crystal & symmetry & theory & result \\
\hline
Ag2As2FeMn3Ni3O24P4Pt & P1, No. 1 & r2SCAN+U & volumetric mass density 5.25 g cm⁻³; energy above the convex hull of competing phases 24 meV atom⁻¹ \\
ordered ZnHf0.5Ti0.5N2 & Pm, No. 6 & DFT-r2SCAN & volumetric mass density 7.55 g cm⁻³; energy above the convex hull of competing phases 33 meV atom⁻¹; cohesive energy per atom 5.23 eV atom⁻¹ \\